r2SCAN ΔSCF run on m-HfO2, (Al_Hf–Cu_i) defect complex, charge 0, atom: O with 1 Al at 2.04 Å, 1 Cu at 2.10 Å and 2 Hf at 2.11 to 2.23 Å, 2.0 Å from the defect (remark: such values missed their lab check) finished: core-level O 1s binding-energy shift (relative to the same site in the perfect crystal) = -0.02 eV, core-level O 1s binding-energy shift (relative to the mean over O's sites in the perfect crystal) = -0.26 eV, initial-state part of the O 1s shift (relative to the same site in the perfect crystal) = 0.18 eV, final-state (screening) part of the O 1s shift (relative to the same site in the perfect crystal) = -0.20 eV
HSE06 hybrid DFT run on cubic Y2O3 (Ia-3), Ca on Y's site next to Zr on Y's site, charge +1, spin 1/2, on the Y site with 6 O at a mean 2.28 Å and the Y site with 6 O at a mean 2.28 Å, about C1 symmetry, nucleus: Y with 6 O at 2.17 to 2.54 Å, 2.54 Å from the atom with the most spin (remark: the isotropic part lacks core polarization) finished: principal ⁸⁹Y hyperfine value (smallest in size) = 4.58 MHz, principal ⁸⁹Y hyperfine value (middle in size) = 10.6 MHz, principal ⁸⁹Y hyperfine value (largest in size) = 10.8 MHz
r2SCAN+rVV10 run on α-cristobalite SiO2(101) with a single-silanol surface concentration of 4.9 × 10¹⁴ cm⁻², reaction O-AlMe2* + tBuOH → O-AlMe(OtBu)* + CH4 (co-reactant's ligand exchange; following O-H* + AlMe3 → O-AlMe2* + CH4; the grafted Al is bonded to one O and one OH of the surface), A_cell = 1.63 nm² finished: length of the new Al-O bond in the product = 1.72 Å, length of the new H-O bond in the product = 0.98 Å
HISS run on an O vacancy near the interface of amorphous La2O3 on amorphous HfO2, 3.2 Å into the amorphous HfO2 from interface 2, at a site bonded to 3 Hf (remark: one site in one model; not converged with the cell's size; a lower structure may be missing; the same calculation in HSE06 missed its lab check) finished: transition level above valence band of amorphous La2O3 (+2/0) = 3.99 eV